Computed values

At the r2SCAN level, O on N's site with added H near the interface of Al2O3 on GaN(0001) (0.9 Å into the GaN from interface 1, the Ga face, (0001), of GaN against Al2O3) (remark: one site in one model; shallow levels aren't counted) shows a stable charge state q at EF = EV (GaN) of 2 e and a stable charge state at the CBM of GaN of 0.00 e. According to r2SCAN, a V_N–2H complex near the interface of Si3N4 on the polar GaN faces (interface 2, GaN (000-1) (N face)/amorphous Si3N4, d = 1.4 Å into the Si3N4) (remark: one site in one model; shallow levels aren't counted; the passivant doesn't stay bonded at the defect) has a stable charge state q at EF = EV (GaN) of 3 e and a stable charge state at the CBM of GaN of 1 e. At the HSE06 level, an H interstitial near the Al2SiO5/GaN(0001) interface (0.3 Å inside GaN from interface 2, where its N face (000-1) meets Al2SiO5, charge +1 geometry bonded to 1 N, charge -1 geometry bonded to 1 Si) (remark: one site in one model; shallow levels aren't counted) shows a stable charge state q at EF = EV (GaN) of 1 e and a stable charge state at the CBM of GaN of -1 e. At the HSE06 level, an O vacancy with 2 N in place of 2 O beside it near the interface of SiO2 on the polar faces of GaN (0.7 Å into the amorphous SiO2 from interface 1, the Ga face, (0001), of GaN against SiO2) (remark: one site in one model; shallow levels aren't counted; involves a charge at which two N have bonded as N2 or its anion; the defect moves or rebonds away from this site; includes a wider rearrangement of the stack; its depth differs with its charge) shows a stable charge state q at EF = EV (GaN) of 4 e and a stable charge state at the CBM of GaN of 0.00 e. At the TASK level, a Ga vacancy near the interface between HfO2 and GaN(0001) (in GaN, 1.6 Å from interface 2 (GaN (000-1), N face, against HfO2), 4 N neighbours) (remark: one site in one model; shallow levels aren't counted; the defect moves or rebonds away from this site; includes a wider rearrangement of the stack) shows a stable charge state q at EF = EV (GaN) of 4 e and a stable charge state at the CBM of GaN of -3 e.